## a-InGaZnO4, Zn atom (neighbours O at 1.98, 2.03, 2.07, 2.13 and 2.25 Å; nearest metal Ga at 3.02 Å; 2.31 Å from the defect) at interstitial H (charge 0; as H on metal; nearest metals Zn at 1.8 Å, Zn at 2.3 Å, In at 3.2 Å, Ga at 3.2 Å and In at 3.3 Å)
HSE06 on r2SCAN geometries results
remark: a learned potential made the glass; the structure isn't a minimum in HSE06; this form is never the stable one in HSE06
integrated s spin density within the atom's PAW sphere: -0.003 electrons
p-orbital spin population in the atom's PAW sphere: 0.000 electrons
atomic d spin population ρd within the PAW radius: 0.009 electrons

## amorphous In-Ga-Zn oxide (In:Ga:Zn = 1:3:2), Ga atom (neighbours O at 1.86, 1.86 and 1.89 Å; nearest metal Ga at 3.08 Å; 1.73 Å from the defect) with the most spin in its sphere at an O vacancy (charge +1; the missing O was bonded to 1 In, 1 Ga and 1 Zn; nearest metals Ga at 1.7 Å, Zn at 2.0 Å, In at 2.5 Å, Ga at 3.1 Å and In at 3.5 Å)
LAK on r2SCAN geometries results
remark: a learned potential made the glass; this form is never the stable one in HSE06
integrated s spin density within the atom's PAW sphere: 0.079 electrons
p-orbital spin population in the atom's PAW sphere: 0.085 electrons
atomic d spin population ρd within the PAW radius: 0.012 electrons

## a-Ga2O3, Ga atom (neighbours O at 1.82, 1.92, 1.94 and 1.95 Å; H at 1.77 Å; nearest metal Ga at 3.10 Å; 1.77 Å from the defect) at interstitial H (charge 0; as H on metal; nearest metals Ga at 1.8 Å, Ga at 2.3 Å, Ga at 2.7 Å, Ga at 3.0 Å and Ga at 3.0 Å)
LAK on r2SCAN geometries results
remark: a learned potential made the glass; this form is never the stable one in HSE06
integrated s spin density within the atom's PAW sphere: -0.006 electrons
p-orbital spin population in the atom's PAW sphere: 0.001 electrons
atomic d spin population ρd within the PAW radius: 0.019 electrons

## Ga-Zn-O in the amorphous phase (Ga:Zn at. ratio 1:1), Ga atom (neighbours O at 1.83, 1.84, 1.85 and 1.89 Å; nearest metal Zn at 2.98 Å; 4.67 Å from the defect) at an O vacancy (charge +1; the missing O was bonded to 1 Ga and 2 Zn; nearest metals Ga at 1.7 Å, Zn at 2.0 Å, Zn at 2.1 Å, Zn at 2.9 Å and Zn at 3.8 Å)
r²SCAN results
remark: a learned potential made the glass; this form is never the stable one in HSE06
integrated s spin density within the atom's PAW sphere: 0.002 electrons
p-orbital spin population in the atom's PAW sphere: 0.002 electrons
atomic d spin population ρd within the PAW radius: 0.001 electrons